{"compound": "NaBiSO", "space_group": "No. 109", "method": "GGA-PBE", "hole conductivity effective mass (directional harmonic mean) [m₀]": 0.306}
{"compound": "SnPtS4", "space_group": "No. 12", "method": "GLLB-SC", "hole conductivity effective mass (directional harmonic mean) [m₀]": 0.636}
{"compound": "PbScAlSnO6", "space_group": "No. 146", "method": "r²SCAN", "hole conductivity effective mass (directional harmonic mean) [m₀]": 1.879, "mixing energy relative to PbAl2SnO6 and PbSc2SnO6 in the R3 structure [meV atom⁻¹]": -11.69}
{"compound": "MgCd2Cl6", "space_group": "No. 162", "method": "r²SCAN+D3(BJ)", "remark": "doubtful", "hole conductivity effective mass (directional harmonic mean) [m₀]": 1.437}
{"compound": "Cd2ZnCl6", "space_group": "No. 12", "system": "2D slab, 1 layer", "method": "PBEsol+D3(BJ)", "remark": "doubtful", "hole conductivity effective mass (directional harmonic mean) [m₀]": 1.137}
{"compound": "Na2TaNbO6", "space_group": "No. 146", "method": "GGA-PBEsol", "remark": "doubtful", "hole conductivity effective mass (directional harmonic mean) [m₀]": 4.233}
{"compound": "ordered AlAs0.5Sb0.5", "space_group": "No. 25", "method": "GGA-PBE", "hole conductivity effective mass (directional harmonic mean) [m₀]": 0.295}
{"compound": "Sc3InAlN5", "space_group": "No. 107", "method": "GGA-PBEsol", "remark": "doubtful: the gap is so narrow that the bands may be inverted", "hole conductivity effective mass (directional harmonic mean) [m₀]": 0.331}
{"compound": "InGaBP3", "space_group": "No. 156", "method": "GGA-PBEsol", "remark": "doubtful: the gap is so narrow that the bands may be inverted", "hole conductivity effective mass (directional harmonic mean) [m₀]": 0.190}
{"compound": "Cu3AgBr4", "space_group": "No. 215", "method": "GGA-PBEsol", "hole conductivity effective mass (directional harmonic mean) [m₀]": 0.359, "G_VRH [GPa]": 8.53, "Hill-averaged Young's modulus [GPa]": 24.20, "ω_max(Γ) of the simulation cell [cm⁻¹]": 169.4, "mixing energy relative to AgBr and CuBr in the F-43m structure [meV atom⁻¹]": 8.799, "ν_VRH": 0.418}
{"compound": "Ga3Al2P3As2", "space_group": "R3m", "method": "LDA", "hole conductivity effective mass (directional harmonic mean) [m₀]": 0.216}
{"compound": "Mg10ZnCdO12", "space_group": "No. 2", "method": "PBE+D3", "remark": "doubtful", "hole conductivity effective mass (directional harmonic mean) [m₀]": 1.966}
{"compound": "Ag4Al3InTe8", "space_group": "No. 5", "method": "r²SCAN", "hole conductivity effective mass (directional harmonic mean) [m₀]": 0.283, "mixing energy relative to AgInTe2 and AgAlTe2 in the I-42d structure [meV atom⁻¹]": 2.544}
{"compound": "Cd3HgS4", "space_group": "Cm", "method": "GGA-PBEsol", "hole conductivity effective mass (directional harmonic mean) [m₀]": 0.223}
{"compound": "MoWSeTe3", "space_group": "No. 25", "method": "rev-vdW-DF2", "remark": "doubtful", "hole conductivity effective mass (directional harmonic mean) [m₀]": 0.676}
{"compound": "La2ScInO6", "space_group": "No. 14", "method": "GGA-PBEsol", "hole conductivity effective mass (directional harmonic mean) [m₀]": 1.157, "mixing energy relative to LaInO3 and LaScO3 in the Pnma structure [meV atom⁻¹]": -0.998}